First-principles data

According to r2SCAN+rVV10, rhombohedral MgIn12Bi7 [R-3] has a field gradient Vzz (Mg) of 0.70 ×10²¹ V/m², a field gradient's asymmetry (Mg) of 0.00, a quadrupole coupling size (Mg) of 3.36 MHz and a highest NQR line (Mg) of 1.01 MHz.
According to r2SCAN+rVV10, rhombohedral K2TlRhBr6 [R-3] has a field gradient Vzz (Rh) of -0.81 ×10²¹ V/m², a field gradient's asymmetry (Rh) of 0.00, a field gradient Vzz (Br) of 39.0 ×10²¹ V/m², a field gradient's asymmetry (Br) of 0.01, a quadrupole coupling size (Br) of 291 MHz and a highest NQR line (Br) of 146 MHz.
At the r2SCAN+rVV10 level, rhombohedral FrLuPo2 [R-3m] shows a field gradient Vzz (Fr) of -26.9 ×10²¹ V/m², a field gradient's asymmetry (Fr) of 0.00, a field gradient Vzz (Lu) of 0.20 ×10²¹ V/m², a field gradient's asymmetry (Lu) of 0.00, a quadrupole coupling size (Lu) of 16.9 MHz and a highest NQR line (Lu) of 3.61 MHz.
At the r2SCAN+rVV10 level, trigonal YGaI [P-3m1] shows a field gradient Vzz (I) of 1.73 ×10²¹ V/m², a field gradient's asymmetry (I) of 0.00, a quadrupole coupling size (I) of 28.7 MHz and a highest NQR line (I) of 8.62 MHz.
According to r2SCAN+rVV10, monoclinic AcAgMgTe3 [P21/m] has a field gradient Vzz (Ag) of 1.07 ×10²¹ V/m², a field gradient's asymmetry (Ag) of 0.27, a field gradient Vzz (Mg) of -0.49 ×10²¹ V/m², a field gradient's asymmetry (Mg) of 0.45, a quadrupole coupling size (Mg) of 2.36 MHz and a highest NQR line (Mg) of 0.681 MHz.
At the r2SCAN level, Ge5SeS4 [C2/m] shows a field gradient Vzz (Se) of -2.80 ×10²¹ V/m² and a field gradient's asymmetry (Se) of 0.93.
According to r2SCAN, orthorhombic BaMg6Sn6 [Immm] has a field gradient Vzz (Ba) of -1.97 ×10²¹ V/m², a field gradient's asymmetry (Ba) of 0.41, a quadrupole coupling size (Ba) of 11.3 MHz and a highest NQR line (Ba) of 5.79 MHz.
At the r2SCAN level, Ba2BiHfO6 [I4/m] shows a field gradient Vzz (Ba) of -6.29 ×10²¹ V/m², a field gradient's asymmetry (Ba) of 0.00, a quadrupole coupling size (Ba) of 35.9 MHz, a highest NQR line (Ba) of 17.9 MHz, a field gradient Vzz (Bi) of 0.97 ×10²¹ V/m² and a field gradient's asymmetry (Bi) of 0.00.
According to r2SCAN, MnCu2Zn8 [P-1] has a field gradient Vzz (Mn) of 1.34 ×10²¹ V/m², a field gradient's asymmetry (Mn) of 0.39, a quadrupole coupling size (Mn) of 10.7 MHz, a highest NQR line (Mn) of 3.12 MHz, a field gradient Vzz (Cu) of -1.17 ×10²¹ V/m² and a field gradient's asymmetry (Cu) of 0.34.
According to r2SCAN, tetragonal Zr2Ni2Bi [P4/mbm] has a field gradient Vzz (Zr) of -9.73 ×10²¹ V/m², a field gradient's asymmetry (Zr) of 0.68, a quadrupole coupling size (Zr) of 41.4 MHz, a highest NQR line (Zr) of 11.5 MHz, a field gradient Vzz (Ni) of 3.05 ×10²¹ V/m² and a field gradient's asymmetry (Ni) of 0.60.
At the r2SCAN level, monoclinic Cu3Ag2Au4 [C2/m] shows a field gradient Vzz (Ag) of 2.66 ×10²¹ V/m² and a field gradient's asymmetry (Ag) of 0.81.
According to r2SCAN+rVV10, triclinic C14H16O4S [P-1] has a field gradient Vzz (S) of 16.2 ×10²¹ V/m², a field gradient's asymmetry (S) of 0.64, a quadrupole coupling size (S) of 27.3 MHz and a highest NQR line (S) of 14.5 MHz.